Calculated properties

| Crystal | Symmetry | Case | Functional | Remark | Result |
|---|---|---|---|---|---|
| amorphous SiO$_{2}$ with a surface OH density of 4.1 nm⁻² | - | reaction O-SiMe2Cl* + H2O → O-SiMe2(OH)* + HCl (co-reactant's ligand exchange; following O-H* + SiMe2Cl2 → O-SiMe2Cl* + HCl; the grafted Si is bonded to one O of the surface), A$_{cell}$ = 1.45 nm² | transition-state theory on HSE06-D3(BJ)//r²SCAN+rVV10 | r2SCAN+rVV10 missed its lab check on barriers; one patch of a glass that a learned potential made | log_10 r for barrier crossing from the gas phase (r in s⁻¹ per unoccupied site, p = 1 Torr, T = 100 °C) -7.5; log_10 r for barrier crossing from the gas phase (r in s⁻¹ per unoccupied site, p = 1 Torr, T = 200 °C) -5.7; log_10 r for barrier crossing from the gas phase (r in s⁻¹ per unoccupied site, p = 1 Torr, T = 300 °C) -4.6; log_10 r for barrier crossing from the gas phase (r in s⁻¹ per unoccupied site, p = 1 Torr, T = 400 °C) -3.8; log10 surface reaction rate constant (s⁻¹, from the adsorbed state, 100 °C) -4.1; log10 surface reaction rate constant (s⁻¹, from the adsorbed state, 200 °C) -1.2 |
| wurtzite aluminum nitride | P6$_{3}$mc | aluminum vacancy paired with substitutional hafnium on the aluminum site, charge +1, spin 3/2, about Cs symmetry, nucleus: N with 3 Al at 1.87 to 1.89 Å, with the most spin, mean of 2 alike | hybrid DFT (HSE06) | the ground state is unsure | isotropic part of the nitrogen-14 hyperfine tensor 9.46 MHz; axial part b of the ¹⁴N hyperfine interaction (A∥ = a$_{iso}$ + 2b) 12.5 MHz; ¹⁴N nuclear quadrupole coupling constant 5.58 MHz; quadrupole asymmetry parameter 0.02; N↑ − N↓ in the atom's Voronoi cell 0.838 electrons; local s-channel spin population (PAW-sphere projection) 0.021 electrons |
| the reaction SiI2* → SiI* + I* on Si-terminated NbSi2(10-12) precovered with 15.6 Si per nm² | - | 1.53 nm² cell | harmonic transition-state theory on rev-vdW-DF2 | this method missed its lab check on clean surfaces' barriers; the surface itself rearranges; the layer rearranges into a lower form than its reference; an adsorbed state may be short-lived; the layer has a lower arrangement that the search missed; the layer is metastable | log10(k$_{1}$/s⁻¹), forward step, T = 200 °C 11.8; log10(k$_{1}$/s⁻¹), forward step, T = 300 °C 11.9; log10(k$_{1}$/s⁻¹), forward step, T = 400 °C 12.1; log10 of the reverse rate coefficient in s⁻¹ per surface site at 300 °C, for unit coverages of the reacting species 7.9 |
| interstitially incorporated C close to where the SiO$_{2}$ film meets the 4H-SiC(11$\bar{2}$0) substrate | - | 0.7 Å into the amorphous SiO2 from interface 2, bonded to 1 C + 1 O at charge +2, bonded to 1 C + 1 O + 1 Si at charge -2 | hybrid DFT (HSE06) | one site in one model; a metastable level; this method missed its lab check | optical transition level for charge +1 → 0 above E$_{V}$ of 4H-SiC 1.50 eV; relaxation energy after the vertical transition from charge +1 to 0 1.16 eV; optical transition level for charge 0 → +1 above E$_{V}$ of 4H-SiC -0.04 eV; relaxation energy after the vertical transition from charge 0 to +1 0.38 eV; 1D configuration coordinate offset ΔQ, charge states +1/0 1.7 amu^½ Å |
| wurtzite CdSe (P63mc) with I on 6.25% of the Se sites (1.1×10²¹ cm⁻³) | - | periodic array of neutral dopants, at the undoped r2SCAN+rVV10 lattice, no spin-orbit coupling | LAK on r²SCAN geometries | not checked against measurements | Fermi level relative to the conduction band minimum 1.390 eV |
| gaseous Y(NH2)(OiPr)2 | - | name: amidodiisopropoxoyttrium | G0W0@ωB97X-D3(BJ)//ωB97X-D3(BJ) | not checked against measurements | ionization energy of occupied level 7, counted from the highest, degenerate levels grouped 13.7 eV; ionization energy of occupied level 8, counted from the highest, degenerate levels grouped 14.5 eV; ionization energy of occupied level 9, counted from the highest, degenerate levels grouped 14.9 eV; ionization energy of occupied level 10, counted from the highest, degenerate levels grouped 15.1 eV; ionization energy of occupied level 11, counted from the highest, degenerate levels grouped 15.8 eV; ionization energy of occupied level 12, counted from the highest, degenerate levels grouped 18.7 eV |
| CoSi2 | Fm-3m | dissolved Fe, rich limits set by the pure elements or spontaneous vacancies, ignoring other compounds | optB86b-vdW on r²SCAN geometries | the same calculation in r2SCAN missed its lab check; this route is in doubt | equilibrium activation energy Q for diffusion via Co vacancies in the Co-rich limit, measured from its lowest-energy site 5.62 eV; equilibrium activation energy for diffusion by the Co vacancy mechanism, relative to its most stable site (Si-rich limit) 2.97 eV |
| amorphous Ge$_{2}$As$_{3}$Se$_{5}$ with one added Co atom | - | for q = +1, averaged over cells with only the lowest-energy site of each counted | DFT (r2SCAN) | a learned potential made the glass; the guest binds to a flaw of the glass in some cells | Bader effective charge of Co, positive for electron loss 0.54 e; total spin moment of the cell 2 Bohr magnetons |
| reaction Rh(EtCp)(chd)* → Rh(EtCp)* + chd* on Rh(211) precovered with 11.2 H per nm² | - | 1.78 nm² cell, chd: 1,3-cyclohexadiene | optB88-vdW//rev-vdW-DF2 | the same calculation in rev-vdW-DF2 missed its lab check on clean surfaces' barriers | E$_{a}$,app (from the gas-phase reactant) -2.62 eV; ΔE$_{TS}$ relative to the clean surface (gas-phase reference for both) 0.88 eV |
| fluorine-terminated silicon (110) with one Si-F bond per top-layer atom | - | etch step H(g) → H (on the site's own Si), with none of the surface's bonds parted (the first reaction of H• near the Si-Si chain bond of (*Si)(*SiF)2SiF), A$_{cell}$ = 1.25 nm² | r²SCAN+rVV10 | its k-points omit Γ, so the gap may be too wide | slab HOMO energy vs. vacuum before the reaction step -7.01 eV; LUMO level of the slab before the etch step (E$_{vac}$ = 0) -5.02 eV |
| O$_{2}$ on the hydrogen-terminated diamond (111) surface (one H per top-layer C atom) | - | 1.14 intact molecules per nm² | r²SCAN+rVV10 | not checked against measurements; the gap nearly closes, so it's sensitive to the cell and method | adsorption energy E$_{ads}$ (negative = exothermic) -0.10 eV |
| HfZrO$_{4}$ (HZO) | Pc | substitutional lanthanum on the zirconium site paired with substitutional aluminum on the hafnium site, polar orthorhombic phase, Hf and Zr in alternate (001) planes, charge -1, spin 1/2, about C1 symmetry, nucleus: Zr with 7 O at 2.06 to 2.28 Å, 2.14 Å from the atom with the most spin | DD-PBE0 on HSE06 geometries | this charge is never the stable one; the isotropic part lacks core polarization | Zr-91 spin-dipolar hyperfine constant A$_{dip}$ (A∥ = A$_{iso}$ + 2A_dip) -0.34 MHz |
| clean rutile GeO$_{2}$(110) slab | - | ordered monolayer of the carboxylic acid C13H26O2 (R-COOH → RCOO* + H*, R = dodecyl, H* on a surface anion), 3.74 molecules/nm², 2 per cell | rev-vdW-DF2 | this kind of calculation missed its lab check; sensitive to the slab's thickness | monolayer height, measured from the uncoated surface's highest atom to the molecules' highest atom with H omitted 11.7 Å |
| gas-phase reaction Nb((CH$_{3}$)$_{3}$CN)(N(CH$_{3}$)$_{2}$)3 + BCl$_{3}$ ⟶ Nb(BCl$_{2}$NC(CH$_{3}$)$_{3}$)(N(CH$_{3}$)$_{2}$)3Cl, an addition | - | - | r²SCAN-D4//ωB97X-D3(BJ) | not checked against measurements; a species has a lower, rearranged form | enthalpy of reaction at 298 K -151.6 kJ mol⁻¹ |
| reduced-density amorphous InGaZnO$_{4}$ (ρ = 5.24 g cm⁻³) | - | O atom (neighbours Zn at 1.86 Å (which has 3 O), Zn at 1.89 Å (4 O), In at 2.05 Å (5 O)), defect-free quenched configuration #8, spectral broadening 1 eV, measured ZnO peak used as the energy calibration standard | r²SCAN with a full core hole | such values missed their lab check; a learned potential made the glass | E$_{peak}$ (O K-edge XAS, peak 5 of 5) 545.4 eV |
| amorphous indium gallium oxide with an atomic In:Ga ratio of 1:5 | - | In atom (bonded to 6 O at 2.07 to 2.33 Å), melt-quench model no. 4, without defects | HSE06 on r²SCAN geometries | such values missed their lab check, which had only other elements; a learned potential made the glass; the sign means little, as η is near 1 | ¹¹⁵In NMR quadrupolar coupling parameter C_Q 199 MHz |
| amorphous In-Ga-Zn oxide (In:Ga:Zn = 1:2:1) | - | O atom (bonded to 2 Ga and 2 Zn; 3.07 Å from the defect) at interstitial H (charge +1; as a hydroxyl; nearest metals Ga at 2.4 Å, Ga at 2.4 Å, Zn at 2.6 Å, Zn at 2.7 Å and In at 2.8 Å) | HSE06 on r²SCAN geometries | such values missed their lab check; a learned potential made the glass | oxygen-17 quadrupolar coupling C_Q -3.14 MHz |
| a 2-atom Sb cluster on monolayer MoSe2 | - | lowest form found, unreacted with the surface | HSE06+D3(BJ)//r²SCAN+rVV10 | the same calculation in r2SCAN+rVV10 missed its lab check | energy released per atom when isolated adatoms aggregate into the cluster (positive if exothermic) 1.28 eV; energy required to detach a single atom from the cluster onto the bare surface as an isolated adatom 2.56 eV; cluster binding energy per atom with respect to atoms in vacuum (> 0 if bound) 1.77 eV |
| dissociation of adsorbed HCOOH into adsorbed CHOH and O on C$_{2}$H$_{5}$-precovered Ru(0001) (4.9 C$_{2}$H$_{5}$ per nm²) | - | slab cell with a surface area of 1.02 nm² | RPBE//rev-vdW-DF2 | the layer has a lower arrangement that the search missed; the barrier may be too high, as the path starts above the reactants' lowest state; the search may have missed a lower arrangement of the layer | E$_{a}$,app (from the gas-phase reactant) 1.74 eV; ΔE$_{TS}$ relative to the clean surface (gas-phase reference for both) 1.03 eV |
| glassy Na$_{2}$Si$_{2}$O$_{5}$ | - | reaction Si-O + HF → Si-F + H-O of one molecule with one Si-O bond, at one 1.58 Å bond picked for a low product, with the attacked Si bonded to 4 O, and the leaving O to 1 Si and 3 Na at angles of 98°, 104° and 114° to the bond | PBE0-D3(BJ) on r²SCAN+rVV10 geometries | the same calculation in r2SCAN+rVV10 missed its lab check on reaction energies; a learned potential made the glass; other bonds change too; the search is unsure in glasses with a metal; the molecule splits at another bond first; the attacked bond doesn't fully break | reaction energy ΔE referenced to the isolated molecule and the bare glass, negative if favorable -1.34 eV |
| a shorted capacitor of polar (Pca21) Hf0.5Zr0.5O2 (001) between Pd(111) electrodes | - | 8 cation planes thick, ordered alloy, fcc Pd strained to fit the film, abrupt single-domain model, polarization counted from cubic fluorite | r²SCAN+rVV10 | not checked against measurements; the electrode is strained by up to 5.4% | internal electric field along the film normal (positive along the polarization) 3.7 MV/cm |
| F-43m CdTe containing 4.5×10²⁰ cm⁻³ of Na_Cd defects (3.12% of Cd sites) | - | periodically repeated neutral impurity, at the pure host's r2SCAN+rVV10 lattice constants, SOC not included | HSE06 on r²SCAN geometries | not checked against measurements | doping-induced valence band edge shift (aligned at the host cores) 0.056 eV; spectral weight retained by the valence band edge 98 %; Na-projected weight of the valence-band edge 0.1 %; conduction-band shift ΔE$_{c}$ relative to the undoped crystal, aligned at the host cores 0.095 eV; unfolded weight at the conduction band edge E$_{c}$ 96 %; Na share of the CB edge 0.2 % |
| α-alumina | - | substitutional silver on the aluminum site, overall spin moment 0 μB when the defect charge is +2, 1 μB when it is +1 | HISS | such values missed their lab check | vertical emission energy for radiative capture of an electron by the defect in charge state +2 7.14 eV; vertical optical ionization energy, hole to the valence band, initial charge state +2 2.30 eV |
| β-ZrF$_{4}$(100) with one ZrF$_{4}$ adunit | - | ligand transfer F* + AlCl(CH3)2 → CH3* + AlFCl(CH3), which hands CH3 to the added Zr atom (originally bonded to 6 F), 1.54 nm² slab cell | HSE06-D3(BJ)//r²SCAN+rVV10 | not checked against measurements; a surface atom is also pulled from its site | reaction energy to the adsorbed products, referenced to the separated reactants, excluding desorption -1.41 eV |
| cubic HfC (hafnium carbide) | Fm$\bar{3}$m | palladium diffusion by exchange with a vacancy, Hf-site species + V_Hf pair, chemical-potential range cut off by elemental precipitation or spontaneous vacancies, stability against other compounds not imposed | optB86b-vdW on r²SCAN geometries | the same calculation in r2SCAN missed its lab check; a lower path may be missing; diffusion in real samples may be far faster | diffusion activation energy at the equilibrium vacancy concentration under Hf-rich conditions 11.74 eV; diffusion activation energy at the equilibrium vacancy concentration under C-rich conditions 10.32 eV |
| bare β-Si3N4(0001) | - | F atom (bonded to Si of the surface; one of 2 alike) of reacted XeF2 (split into Xe (on Si) and 2 × F (on Si)), coverage 0.67 per nm² | r²SCAN ΔSCF on r²SCAN+rVV10 geometries | not checked against measurements; the surface is metastable, as it has a lower form; other products may be lower | F 1s binding energy shift relative to F bonded to Xe in gas-phase XeF$_{2}$ -0.06 eV; initial-state contribution to the F 1s core-level shift relative to F bonded to Xe in gas-phase XeF$_{2}$ 0.23 eV; final-state term of ΔBE(F 1s) vs. gas-phase XeF$_{2}$ (reference F bonded to Xe) -0.29 eV |
| bare Mo(110) surface | - | band of the umbrella of CH3 bonded to Al and Mo (one mode per cell) at the reacting site after the step AlHMe2 → AlMe2* + H*, 1.1 nm² per periodic cell | rev-vdW-DF2 | not checked against measurements; the product may have lower forms | absolute IR intensity A per cell (E-field perpendicular to the surface) 0.0 km/mol |
| H_i near the HfO$_{2}$/SiO$_{2}$/Si$_{0.75}$Ge$_{0.25}$(001) interface (Si$_{0.75}$Ge$_{0.25}$ strained to Si) | - | 0.6 Å into the amorphous SiO2 from interface 4, the lower (001) face of Si0.75Ge0.25 against SiO2, bonded to 2 Si at charge +1, bonded to 1 Si at charge -1 | HISS | one site in one model; its depth differs with its charge; the same calculation in HSE06 missed its lab check | Hubbard U of the defect level, U_eff, with q = 0 as the middle charge state 0.55 eV |
| transition state of the gas-phase protolysis Ta((CH3)3CN)(N(CH3)2)3 + H2O2 → Ta((CH3)3CN)(N(CH3)2)2(OOH) + HN(CH3)2 | - | singlet pathway | ωB97X-D3(BJ) | - | d(Ta–N) of the breaking bond 2.17 Å; MBO(Ta–N) for the breaking bond 0.66; d(H–O) of the breaking bond 1.25 Å; MBO(H–O) for the breaking bond 0.50; r(Ta–O) for the bond being formed 2.40 Å; Mayer bond order of the developing tantalum–oxygen bond 0.34 |
| gas-phase reaction WCl5 + SiH3OH → W(OSiH3)Cl4 + HCl | - | second reactant: a molecular model of a lone silanol, in its smallest model; surface modeled: silica | transition-state theory with Eckart tunneling on ωB97M-V//ωB97X-D3(BJ) | not checked against measurements; strong spin-orbit coupling is left out | log10 per-collision reaction probability (HPL, 100 °C) -4.8; log10 per-collision reaction probability (HPL, 200 °C) -4.9; log10 per-collision reaction probability (HPL, 300 °C) -4.9; log10 per-collision reaction probability (HPL, 400 °C) -4.9 |
| a regular O atom near the interface of amorphous SiO2 on amorphous InGaZnO4 (model 2) | - | 2.9 Å into the amorphous SiO2 from interface 1, total charge +1, reaction: O-H → H on another O, sought towards the channel's middle | HISS | one path at one site in one model; only one step of a longer route, starting from an intermediate; not checked against measurements | forward activation energy 0.84 eV; E$_{TS}$ − E$_{FS}$ 2.09 eV; reaction energy (negative = exothermic) -1.24 eV |
| amorphous oxide with a metal composition of In:Ga:Zn = 1:4:1 | - | In atom (bonded to 5 O; 3.76 Å from the defect) at interstitial H (charge -1; as H on metal; nearest metals Ga at 1.7 Å, Ga at 1.8 Å, Ga at 2.7 Å, Ga at 2.9 Å and Zn at 3.2 Å) | DFT (r2SCAN) | such values missed their lab check, which had only other elements; a learned potential made the glass; usually not the lowest form at this charge | ¹¹⁵In NMR quadrupolar coupling parameter C_Q -290 MHz; η (EFG) 0.53 |